Simulation summary

Calculations on tetragonal KRu2P2 in I4/mmm, No. 139 with DFT-r2SCAN yield a K-site V_zz of -1.66 ×10²¹ V/m², a K-site field-gradient asymmetry parameter of 0.00, a K quadrupolar coupling constant C_Q (absolute value) of 2.42 MHz, a frequency of the uppermost K NQR line of 1.21 MHz, a Ru-site V_zz of 7.47 ×10²¹ V/m² and a Ru-site field-gradient asymmetry parameter of 0.00.
Calculations on hexagonal Ni2SnTe2 in P63/mmc, No. 194 with r²SCAN+rVV10 yield a Te-site V_zz of -3.92 ×10²¹ V/m² and a Te-site field-gradient asymmetry parameter of 0.00.
Calculations on tetragonal Ba2Mg3GaGe4 in P-4m2, No. 115 with DFT-r2SCAN yield a Ba-site V_zz of -1.90 ×10²¹ V/m², a Ba-site field-gradient asymmetry parameter of 0.89, a Ba quadrupolar coupling constant C_Q (absolute value) of 10.8 MHz, a frequency of the uppermost Ba NQR line of 6.08 MHz, a Ga-site V_zz of -1.44 ×10²¹ V/m² and a Ga-site field-gradient asymmetry parameter of 0.00.
With DFT-r2SCAN, we obtain for orthorhombic Gd2Ni2Sn in Cmmm, No. 65 a Gd-site V_zz of -4.34 ×10²¹ V/m², a Gd-site field-gradient asymmetry parameter of 0.57, a Gd quadrupolar coupling constant C_Q (absolute value) of 133 MHz, a frequency of the uppermost Gd NQR line of 70.2 MHz, a Ni-site V_zz of 6.55 ×10²¹ V/m² and a Ni-site field-gradient asymmetry parameter of 0.42.